| Crystal | Space group | System | Functional | Remark | Result |
|---|---|---|---|---|---|
| bare (110)-oriented RuO2 surface | - | ordered monolayer of the carboxylic acid C19H38O2 (R-COOH → RCOO* + H*, R = octadecyl, H* on a surface anion) | rev-vdW-DF2 | not checked against measurements; r2SCAN+rVV10's magnetism here may be an artefact; a small difference, which magnifies errors; at one density or more, without spin, though the layer may be magnetic | reaction energy per additional molecule as coverage goes from 2.55 to 3.40 nm⁻² (negative if favourable) -3.0 eV |
| monoclinic HfO2 | P21/c, monoclinic | Hf-site Ag, charge 0, spin 1/2, about C1 symmetry, nucleus: O with 3 Hf at 2.07 to 2.15 Å, 2.68 Å from the atom with the most spin | HSE06 | - | principal component of A(¹⁷O) with the smallest absolute value 0.01 MHz; oxygen-17 hyperfine interaction tensor eigenvalue with the middle absolute value 0.30 MHz; ¹⁷O A-tensor eigenvalue of largest magnitude -12.8 MHz; core contribution to the ¹⁷O Fermi contact term 3.43 MHz |
| the product complex of the gas-phase ligand exchange Rh(Me-amd)(CO)2 + Al(CH3)3 → Rh(CH3)(CO)2 + Al(Me-amd)(CH3)2 | - | singlet; Me-amd: N,N'-dimethylacetamidinate | ωB97M-V//ωB97X-D3(BJ) | not checked against measurements | relative enthalpy at 298 K (vs. separated reactants) -153.4 kJ/mol |
| entrance-channel complex of the gas-phase InCl3 + BBr3 → InBrCl2 + BBr2Cl exchange reaction | - | singlet | PBE0-D3(BJ)//ωB97X-D3(BJ) | not checked against measurements | relative enthalpy at 298 K (vs. separated reactants) -32.0 kJ/mol |
| gaseous Al(iPr)Cl2 | - | name: dichloro(isopropyl)aluminium | binary-encounter-Bethe (BEB) theory on Hartree-Fock orbitals with an ωB97M-V threshold | this method missed its lab check | peak electron-impact TICS 16.7 Å² |
| bare Al(111) | - | etch step CF4(g) → CF2 (on 1 Al) + 2 F (each on 1 Al) (CF4 breaking its C-F bond), 1.10 nm² cell | RPBE//r2SCAN+rVV10 | not checked against measurements | energy of adsorption before the reaction step (negative if bound) 0.07 eV; reaction energy ΔEr from the isolated reactants to the product -1.33 eV |
| Al3Ti | I4/mmm, tetragonal | vacancy-assisted vanadium migration, starting from V on Al's site and a vacancy of Al, whose lowest pair has V moved to Ti's site, rich limits set by the pure elements or spontaneous vacancies, ignoring other compounds | RPBE on r2SCAN geometries | the same calculation in r2SCAN missed its lab check; a lower, disordered structure isn't counted; an upper bound; diffusion in real samples may be far faster | Q with thermal equilibrium vacancies (Ti-rich limit) 2.73 eV; Q with thermal equilibrium vacancies (Al-rich limit) 3.24 eV |
| gas-phase dissociative electron attachment e⁻ + Y(NH2)(NEtMe)2 → Y(NH2)(NEtMe)⁻ + NEtMe | - | - | PBE0-D3(BJ)//ωB97X-D3(BJ) | not checked against measurements | 0 K thermochemical threshold energy 2.76 eV |